Computed values

Calculations on an O atom (neighbours In at 2.02 Å (which has 5 O), In at 2.03 Å (6 O), Zn at 2.09 Å (5 O); 3.99 Å from the defect) at an O vacancy (charge +2; the missing O was bonded to 4 In; nearest metals In at 2.0 Å, In at 2.6 Å, In at 2.6 Å, In at 2.7 Å and In at 3.6 Å) in non-crystalline In–Ga–Zn oxide with [In]:[Ga]:[Zn] = 4:1:1 with r2SCAN with a full core hole (remark: such values missed their lab check; a learned potential made the glass; includes a lasting rearrangement of the glass) yield an O K-edge NEXAFS onset shift referenced to the same atom without the defect of -0.30 eV and a shift of the intensity-weighted mean energy of the O K-edge absorption vs. the same atom with the defect absent of -0.21 eV.

Calculations on an O atom (neighbours Ga at 1.88 Å (which has 4 O), In at 2.08 Å (5 O), Zn at 2.16 Å (4 O), In at 2.28 Å (6 O); 2.06 Å from the defect) at an O vacancy (charge +2; the missing O was bonded to 1 In, 1 Ga and 1 Zn; nearest metals Zn at 1.8 Å, Ga at 2.0 Å, In at 2.6 Å, In at 3.3 Å and In at 3.4 Å) in non-crystalline In–Ga–Zn oxide with [In]:[Ga]:[Zn] = 3:1:2 with r2SCAN with a full core hole (remark: such values missed their lab check; a learned potential made the glass; the structure isn't a minimum in HSE06) yield an O K-edge NEXAFS onset shift referenced to the same atom without the defect of -0.14 eV and a shift of the intensity-weighted mean energy of the O K-edge absorption vs. the same atom with the defect absent of -0.38 eV.

Calculations on an O atom (of a hydroxyl; neighbours Ga at 1.89 Å (which has 4 O), Ga at 1.92 Å (4 O); H at 0.972 Å; 0.97 Å from the defect) at interstitial H (charge +1; as a hydroxyl; nearest metals Ga at 2.4 Å, Ga at 2.5 Å, Ga at 2.9 Å, Ga at 3.1 Å and Zn at 3.3 Å) in non-crystalline Ga-Zn oxide of metal composition Ga:Zn = 5:1 with r2SCAN with half a core hole (remark: such values missed their lab check; a learned potential made the glass) yield an O K-edge NEXAFS onset shift referenced to the same atom without the defect of 2.07 eV and a shift of the intensity-weighted mean energy of the O K-edge absorption vs. the same atom with the defect absent of 1.35 eV.

With r2SCAN with half a core hole, we obtain for an O atom (neighbours In at 2.05 Å (which has 4 O), In at 2.16 Å (6 O), In at 2.38 Å (6 O), In at 2.41 Å (6 O); 1.82 Å from the defect) at an O vacancy (charge +2; the missing O was bonded to 3 In; nearest metals In at 2.2 Å, In at 2.4 Å, In at 2.6 Å, In at 3.2 Å and Zn at 3.3 Å) in amorphous In-Zn oxide (In:Zn = 2:1) (remark: such values missed their lab check; a learned potential made the glass) an O K-edge NEXAFS onset shift referenced to the same atom without the defect of -0.91 eV and a shift of the intensity-weighted mean energy of the O K-edge absorption vs. the same atom with the defect absent of -0.28 eV.

Calculations on an O atom (neighbours Ga at 1.87 Å (which has 5 O), Zn at 1.93 Å (4 O), Zn at 2.00 Å (3 O); 3.2 Å from the defect) at an O vacancy (charge 0; the missing O was bonded to 1 Ga and 3 Zn; nearest metals Zn at 1.6 Å, Zn at 1.6 Å, Zn at 1.9 Å, Ga at 2.2 Å and Ga at 3.2 Å) in non-crystalline Ga-Zn oxide of metal composition Ga:Zn = 1:1 with LAK with a full core hole on r2SCAN geometries (remark: such values missed their lab check; a learned potential made the glass) yield an O K-edge NEXAFS onset shift referenced to the same atom without the defect of -0.44 eV and a shift of the intensity-weighted mean energy of the O K-edge absorption vs. the same atom with the defect absent of 0.14 eV.

With r2SCAN with half a core hole, we obtain for an O atom (of a hydroxyl; neighbours Ga at 2.08 Å (which has 5 O), In at 2.23 Å (6 O), In at 2.33 Å (5 O); H at 0.973 Å; 0.97 Å from the defect) at interstitial H (charge +1; as a hydroxyl; nearest metals Ga at 2.5 Å, In at 2.7 Å, Ga at 2.8 Å, Zn at 2.8 Å and In at 2.9 Å) in non-crystalline In–Ga–Zn oxide with [In]:[Ga]:[Zn] = 2:2:1 (remark: such values missed their lab check; a learned potential made the glass) an O K-edge NEXAFS onset shift referenced to the same atom without the defect of 1.87 eV and a shift of the intensity-weighted mean energy of the O K-edge absorption vs. the same atom with the defect absent of 1.11 eV.

With LAK with a full core hole on r2SCAN geometries, we obtain for an O atom (neighbours Ga at 1.88 Å (which has 4 O), Ga at 1.90 Å (4 O), Ga at 1.94 Å (4 O); 2.56 Å from the defect) at an O vacancy (charge 0; the missing O was bonded to 3 Ga; nearest metals Ga at 1.4 Å, Ga at 1.8 Å, Ga at 2.2 Å, Ga at 2.8 Å and Ga at 3.0 Å) in amorphous-phase Ga2O3 (remark: such values missed their lab check; a learned potential made the glass) an O K-edge NEXAFS onset shift referenced to the same atom without the defect of -0.23 eV and a shift of the intensity-weighted mean energy of the O K-edge absorption vs. the same atom with the defect absent of -0.14 eV.

With LAK with a full core hole on r2SCAN geometries, we obtain for an O atom (neighbours Ga at 1.80 Å (which has 4 O), In at 2.05 Å (6 O), In at 2.16 Å (6 O); 2.2 Å from the defect) at an O vacancy (charge +2; the missing O was bonded to 1 In and 2 Ga; nearest metals Ga at 2.3 Å, In at 2.5 Å, Ga at 2.6 Å, In at 3.1 Å and In at 3.6 Å) in amorphous In-Ga-Zn oxide (In:Ga:Zn = 2:1:1) (remark: such values missed their lab check; a learned potential made the glass) an O K-edge NEXAFS onset shift referenced to the same atom without the defect of 0.01 eV and a shift of the intensity-weighted mean energy of the O K-edge absorption vs. the same atom with the defect absent of 0.15 eV.

With LAK with a full core hole on r2SCAN geometries, we obtain for an O atom (neighbours Ga at 1.84 Å (which has 4 O), Zn at 1.90 Å (3 O), Zn at 2.13 Å (4 O), In at 2.37 Å (6 O); 3.01 Å from the defect) at an O vacancy (charge +2; the missing O was bonded to 1 In, 1 Ga and 1 Zn; nearest metals Zn at 2.4 Å, In at 2.9 Å, Ga at 3.2 Å, Ga at 3.3 Å and Ga at 3.4 Å) in non-crystalline In–Ga–Zn oxide with [In]:[Ga]:[Zn] = 1:3:2 (remark: such values missed their lab check; a learned potential made the glass) an O K-edge NEXAFS onset shift referenced to the same atom without the defect of -0.14 eV and a shift of the intensity-weighted mean energy of the O K-edge absorption vs. the same atom with the defect absent of 0.09 eV.

Calculations on an O atom (neighbours Ga at 1.87 Å (which has 5 O), Ga at 1.88 Å (4 O), Ga at 1.96 Å (4 O); 2.87 Å from the defect) at an O vacancy (charge +2; the missing O was bonded to 2 In and 2 Ga; nearest metals Ga at 2.0 Å, In at 2.4 Å, In at 3.0 Å, Ga at 3.1 Å and In at 3.3 Å) in non-crystalline In-Ga oxide of metal composition In:Ga = 1:5 with r2SCAN with half a core hole (remark: such values missed their lab check; a learned potential made the glass; includes a lasting rearrangement of the glass) yield an O K-edge NEXAFS onset shift referenced to the same atom without the defect of 0.59 eV and a shift of the intensity-weighted mean energy of the O K-edge absorption vs. the same atom with the defect absent of 0.21 eV.

With r2SCAN with half a core hole, we obtain for an O atom (neighbours Ga at 1.88 Å (which has 4 O), Zn at 1.94 Å (4 O), In at 2.33 Å (5 O); 1.53 Å from the defect) at an O vacancy (charge +2; the missing O was bonded to 2 In, 1 Ga and 1 Zn; nearest metals Ga at 1.7 Å, Zn at 2.1 Å, In at 2.4 Å, In at 2.5 Å and In at 3.5 Å) in non-crystalline In–Ga–Zn oxide with [In]:[Ga]:[Zn] = 2:3:1 (remark: such values missed their lab check; a learned potential made the glass; includes a lasting rearrangement of the glass) an O K-edge NEXAFS onset shift referenced to the same atom without the defect of -0.12 eV and a shift of the intensity-weighted mean energy of the O K-edge absorption vs. the same atom with the defect absent of -1.17 eV.

With r2SCAN with a full core hole, we obtain for an O atom (neighbours Zn at 1.97 Å (which has 4 O), In at 2.07 Å (5 O), Zn at 2.10 Å (5 O), Zn at 2.41 Å (4 O); 2.37 Å from the defect) at an O vacancy (charge +2; the missing O was bonded to 2 In and 2 Zn; nearest metals Zn at 2.3 Å, Zn at 2.3 Å, In at 2.7 Å, In at 3.0 Å and Zn at 3.0 Å) in non-crystalline In-Zn oxide of metal composition In:Zn = 1:2 (remark: such values missed their lab check; a learned potential made the glass) an O K-edge NEXAFS onset shift referenced to the same atom without the defect of -0.36 eV and a shift of the intensity-weighted mean energy of the O K-edge absorption vs. the same atom with the defect absent of -0.24 eV.